Computed values

Compound; Space group; Functional; Remark; Result
MgNi3C; Pm-3m; r2SCAN; the magnetic order is undecided; "largest site-resolved magnetic moment 0.16 Bohr magnetons; magnetic polarization J 0.12 T; magnitude of the spin polarisation of the Fermi-level density of states 65 %; energy by which FM order is favored over the best competing order 1 meV per magnetic atom"
Cs3Pt2Ge2Cl; Cmcm; r2SCAN+rVV10; -; calculated band gap Eg 0.00 eV
NaMnP; P4/nmm; HSE06; -; calculated smallest valence-to-conduction band separation at the same k-point 2.11 eV
lithium metatitanate; Imm2; r2SCAN; -; electronic contribution to the dielectric constant from r2SCAN 4.58